As2TeS2 [C2] by r2SCAN+rVV10 -> net magnetization 0.00 μB per atom
GaAl₃N₄ [Pm] by DFT-HSE06 -> net magnetization 0.00 μB per atom
Lu₅RhAu₉ [I4mm] by DFT-r2SCAN -> net magnetization 0.00 μB per atom
C36 TaZn₂ by DFT-r2SCAN -> net magnetization 0.00 μB per atom
HgNb₆S₈ [P3̄] by DFT-r2SCAN -> net magnetization 0.00 μB per atom
Y3SnSe2 [P-3m1] by DFT-r2SCAN -> net magnetization 0.00 μB per atom
WReRu [Cmcm] by DFT-r2SCAN -> net magnetization 0.00 μB per atom
Nb6InGa [Pm-3] by DFT-r2SCAN -> net magnetization 0.00 μB per atom
WMo₂O₆ [P4₂/mnm] by r2SCAN+U -> net magnetization 0.00 μB per atom
MnSnN₂ [Pna2₁] by DFT-r2SCAN -> net magnetization 0.00 μB per atom
Hf₄Zr₆Rh₉AuPb₂Bi₈ [P4̄] by DFT-r2SCAN -> net magnetization 0.00 μB per atom
CdZn₃In₄ [I4/mmm] by r2SCAN+rVV10 -> net magnetization 0.00 μB per atom
Zr₄Nb₄Ni [C2/m] by DFT-r2SCAN -> net magnetization 0.00 μB per atom
HgZnTe₂ [R3m] by DFT-HSE06 -> net magnetization 0.00 μB per atom
MgCdZn₂Te₄ [R3m] by r2SCAN+rVV10 -> net magnetization 0.00 μB per atom
Ti₃Mn₂Ni₅Sb₅ [Imm2] by DFT-r2SCAN -> net magnetization 0.65 μB per atom
Ga₂AsTe [P3̄m1] by r2SCAN+rVV10 -> net magnetization 0.00 μB per atom
HfGeSe₃ [Pnma] by r2SCAN+rVV10 -> net magnetization 0.00 μB per atom
Al4Si2C5 [R-3m] by DFT-r2SCAN -> net magnetization 0.00 μB per atom
Sc₃₁N₃₂ [Pm3̄m] by DFT-r2SCAN (remark: the magnetic order is undecided) -> net magnetization 0.03 μB per atom
Ba₃Ru₂O₁₀ [P3] by DFT-r2SCAN (remark: the magnetic order is undecided) -> net magnetization 0.13 μB per atom
YPd [Cmcm] by DFT-r2SCAN -> net magnetization 0.00 μB per atom
Be₂InGa₃Sn₂As₈ [P2] by DFT-r2SCAN -> net magnetization 0.00 μB per atom
La3YSb4Te4 [P4mm] by r2SCAN+rVV10 -> net magnetization 0.00 μB per atom